HSE06 on r2SCAN geometries gives a Zn atom (bonded to 4 O; 2.93 Å from the defect) at interstitial H (charge +1; as a hydroxyl; nearest metals Ga at 2.4 Å, Zn at 2.4 Å, Ga at 2.7 Å, Ga at 2.7 Å and Zn at 2.9 Å) in amorphous gallium-zinc oxide (1:1 Ga:Zn) (remark: such values missed their lab check; a learned potential made the glass; includes a lasting rearrangement of the glass) a zinc-67 quadrupolar coupling C_Q of 21.5 MHz. r2SCAN+rVV10 gives the band of the symmetric C-H stretch of CH3 bonded to Si (3 modes per cell) at the reacting site before the step O-SiMe3* + BCl3 → O-BCl2* + SiMe3Cl (earlier: SiMe3(NMe2) binds at O-H and loses NMe2 as HNMe2) on α-cristobalite SiO2(101) with 4.9 single silanols per nm² (1.6 nm² cell) an average length of the stretching bonds of 1.095 Å and a Cartesian interatomic force constant along the bond of 30.0 eV/Å². ωB97M-V//ωB97X-D3(BJ) gives gaseous MnCp(CO)(NCMe)⁻ (quartet, rearranged, anion of: (acetonitrile)(carbonyl)(cyclopentadienyl)manganese) (remark: a ground state's spin is unsure; spin-contaminated) a relative electronic energy of the doublet state (quartet = 0) of 0.12 eV. HSE06 hybrid DFT gives polar orthorhombic (Pca21) ZrO2 with Al on 12.5% of the cation sites and compensating vacancies on 3.12% of the O sites, with the dopants clustered on neighbouring sites (stress-free, Zr28Al4O62 cell) (remark: not checked against measurements) an a-axis lattice parameter of 5.252 Å, a b-axis length of 5.010 Å and a cell parameter c of 5.051 Å. HISS gives one H substituting for O in amorphous In-Si-Zn oxide (In:Si:Zn = 3:1:2) (per-site values, averaged) (remark: a learned potential made the glass; not checked against measurements; some of its traps are shallow in r2SCAN, and may ionise in a larger cell; at some sites another trap is over 1 eV lower) a (1-/1+) thermodynamic transition level below the conduction band edge of -0.31 eV and an energy separation E$_C$ − E$_T$ for the +1/-1 transition, each charge state having made any downhill hop of -0.47 eV. HSE06 on r2SCAN geometries predicts that an extra Rh atom in amorphous AlN (mean over cells' lowest sites) (remark: not checked against measurements; a learned potential made the glass) has a (0/1+) thermodynamic transition level above the valence band edge of 1.59 eV and a (1-/0) thermodynamic transition level above the valence band edge of 1.87 eV. r2SCAN+rVV10 predicts that a surface Pd atom (bonded to 9 Pd, and to Si of the adsorbate; level with the adsorbate-free surface's top heavy atom; one of 5 alike) beside reacted Si2Cl6 (split into Cl3Si (on Pd), 2 × Cl (on Pd) and ClSi (on Pd)) on bare Pd(111) (coverage 0.95 per nm²) (remark: other products may be lower) has a shortest Pd–Pd bond length of 2.69 Å, a maximum Pd–Pd bond length of 2.77 Å and a length of the Pd-Si bond to the adsorbed species of 2.38 Å. HSE06 on r2SCAN geometries predicts that an O atom (bonded to 3 In and 1 Ga at 1.94 to 2.36 Å) in amorphous In-Ga oxide (In:Ga = 2:1) (defect-free, quenched sample 4) (remark: such values missed their lab check; a learned potential made the glass) has an electric quadrupole coupling constant C_Q of the O-17 nucleus of 3.65 MHz. rev-vdW-DF2 gives atomic H adsorbed on Mo(110) precovered with 1.1 PhMe per nm² (supercell area of 1.75 nm²) (remark: this method missed its lab check on clean surfaces; the clean surface's cell may differ in width) a change in adsorption energy relative to the clean surface (positive = weaker binding) of -0.02 eV. r2SCAN meta-GGA gives an Ir dopant on a N site ($\mathrm{Ir_{N}}$) in tetragonal Nb$_4$N$_3$ [I4/mmm, no. 139] (most stable of the symmetry-inequivalent sites, chemical-potential limits from the pure elements or the onset of spontaneous vacancies, other compounds neglected) (remark: not checked against measurements) an Ir impurity formation energy in the Nb-rich limit, referenced to bulk Ir of 4.51 eV and an Ir impurity formation energy in the N-rich limit, referenced to bulk Ir of 6.68 eV. LAK on r2SCAN geometries predicts that an O atom (bonded to 3 In and 1 Ga; 3.03 Å from the defect) at an O vacancy holding two H (charge 0; as two H on metals; the missing O was bonded to 4 In; nearest metals In at 2.2 Å, In at 2.2 Å, In at 2.2 Å, In at 2.4 Å and In at 3.7 Å) in amorphous indium-gallium oxide (3:1 In:Ga) (remark: such values missed their lab check; a learned potential made the glass) has an electric quadrupole coupling constant C_Q of the O-17 nucleus of -3.21 MHz. r2SCAN meta-GGA gives a polar-face SiO$_2$/4H-SiC structure with one Si atom near the interface replaced by N (4H-SiC(000$\bar{1}$)/SiO$_2$, C face, interface 2, 0.6 Å inside the SiC, site coordination 4 C) (remark: one site in one model; includes a wider rearrangement of the stack; its depth differs with its charge; the same calculation in HSE06 missed its lab check) an effective correlation energy U_eff at charge state +2 of 0.62 eV and an effective correlation energy U_eff at charge state +1 of 2.62 eV. r2SCAN meta-GGA predicts that an O atom (bonded to 1 In and 3 Ga; 2.70 Å from the defect) at interstitial H (charge +1; as a hydroxyl; nearest metals Ga at 2.5 Å, In at 2.6 Å, Ga at 2.6 Å, In at 2.6 Å and Ga at 2.7 Å) in amorphous indium-gallium oxide (1:5 In:Ga) (remark: not checked against measurements; a learned potential made the glass; without the cell's charged background, about 0.2 eV higher per unit of positive charge; with the core hole its sign may differ) has an initial-state O 1s core-level shift (CLS) from the mean O binding energy in the defect-free film of 0.88 eV and a change in the atom's initial-state O 1s binding energy on introducing the defect of 0.07 eV. r2SCAN+rVV10 predicts that the isolated In adatom on Pt(111) at an A step (square microfacet) (remark: this method missed its lab check on metal adatoms; the slab's magnetism may be an artefact) has an E$_{ads}$ at the step foot (vs. free atom, negative = bound) of -4.916 eV. optB88-vdW//rev-vdW-DF2 gives Si$_3$H$_8$ coadsorbed with a pre-existing acetylacetonate adlayer (1.9 acac per nm²) on a Ni/Si-terminated NiSi(111) slab (1.54 nm² cell, acac: acetylacetonate) (remark: the same calculation in rev-vdW-DF2 missed its lab check on clean surfaces; an adsorbed state may be short-lived; the clean surface's cell may differ in width) a change in adsorption energy relative to the clean surface (positive = weaker binding) of -0.02 eV. r2SCAN+rVV10 gives a Hf$_{0.5}$Zr$_{0.5}$O$_2$(100) thin-film capacitor (tetragonal P42/nmc phase, Ru(0001) electrodes, short-circuited) (8 cation planes thick, ordered alloy, clamped to the polar phase's lattice, pseudocubic indices, fourfold axis in the plane along the polar phase's long axis, hcp Ru strained to fit the film, abrupt single-domain model, planes counted from an interface, mean of both sides) (remark: not checked against measurements; the electrode is strained by up to 5.9%) a mean cation Bader charge q$_{Bader}$ in cation plane 1 of 2.48 e, a mean cation Bader charge q$_{Bader}$ in cation plane 2 of 2.67 e, a mean cation Bader charge q$_{Bader}$ in cation plane 3 of 2.67 e and a mean cation Bader charge q$_{Bader}$ in cation plane 4 of 2.67 e. optB88-vdW//rev-vdW-DF2 predicts that the reaction CoH(PF3)3* → CoH(PF3)2* + PF3* on Co/Si-terminated CoSi2(110) (remark: this method puts whole depositions too far uphill) has a reaction energy with each species adsorbed separately of -0.54 eV. PBEsol on r2SCAN+rVV10 geometries gives Ruddlesden-Popper-type Sr$_5$Zr$_4$O$_{13}$ (unstressed polar Cmc2₁ phase, ideal Ruddlesden-Popper axes with a ≤ b) (remark: not checked against measurements) an average BEC of O along a of -2.76 e, a ⟨Z*$_{bb}$⟩ of O of -2.76 e and a mean O Born charge Z* parallel to the c axis of -2.71 e. HSE06 hybrid DFT gives As on Ge's site next to a vacancy of Ge in diamond-cubic Ge [Fd-3m] (at the measured lattice, charge 0, spin 1/2, about Cs symmetry, nucleus: Ge with 3 Ge at 2.47 to 2.55 Å, 3.52 Å from the atom with the most spin, mean of 2 alike) (remark: probably depends on the cell's size; sensitive to the k-mesh) a N↑ − N↓ in the atom's Voronoi cell of 0.046 electrons, a PAW-sphere s spin population of the atom of 0.009 electrons, an atomic p spin population ρ$_p$ (PAW sphere) of 0.016 electrons and a d-orbital spin population in the atom's PAW sphere of 0.002 electrons. HSE06-D3(BJ)//r2SCAN+rVV10 gives the reaction Sr* + 2 F* + SiI4(g) → Sr vacancy + SrFI(g) + SiFI3(g) at a top Sr atom (originally bonded to 7 F) on SrF$_2$(111) (1.29 nm² supercell) (remark: r2SCAN+rVV10 missed its lab check on which materials etch) an overall reaction energy per atom removed of 5.71 eV. r2SCAN meta-GGA gives an O vacancy holding one H (charge 0; as H on metal; the missing O was bonded to 3 In; nearest metals In at 2.1 Å, In at 2.2 Å, In at 2.3 Å, Ga at 3.0 Å and Zn at 3.4 Å) in amorphous In-Ga-Zn-O (In:Ga:Zn = 4:2:3) (remark: not checked against measurements; a learned potential made the glass; it may ionize in a larger cell; this form is never the stable one in HSE06) a standard deviation of the full EPR spectrum due to In, Ga and H hyperfine splittings of 577.3 mT, a square root of the second central moment of the full EPR spectrum due to In, Ga and H hyperfine interactions without the nucleus contributing most of 28.8 mT and a PR_spin (fraction of cell, ≈170 atoms) of 0.044. r2SCAN+rVV10 gives the band of the rock of CH2 bonded to C and two Rh (one mode per cell) at the reacting site before the step Et* + H* → C2H6 (earlier: C2H6 dissociates at a bond to H) on Rh(111) with no preadsorbed species (1.0 nm² surface cell) (remark: not checked against measurements) an IR band intensity per simulation cell (electric field along the surface normal) of 0.1 km/mol. BEEF-vdW on rev-vdW-DF2 geometries predicts that an ordered monolayer of the silanetriol C6H7F9O3Si (O-H* + R-Si(OH)3 → O-Si(OH)2R* + H2O, R = 1H,1H,2H,2H-perfluorohexyl) on hydroxylated α-Al$_2$O$_3$(0001) (15.3 bridging OH/nm²) (remark: not checked against measurements; the silanes aren't cross-linked; a small difference, which magnifies errors) has a grafting energy per additional molecule between grafting densities of 2.56 and 3.41 nm⁻² (negative = favourable) of -0.5 eV. r2SCAN meta-GGA gives a defect pair of a B dopant on an In site and the H interstitial ($\mathrm{B_{In}}$–$\mathrm{H_{i}}$) in InP (charge -1, C3v symmetry, local vibrational mode: the 7th highest of 7 found about its light atoms, 2-fold degenerate, in a phonon gap) (remark: its lab check passed, but had no case like this; the defect has a further local mode, which wasn't calculated) an isotopic shift Δν in the harmonic approximation (¹⁰B relative to ¹¹B at the B atom of the defect) of 1.2 1/cm.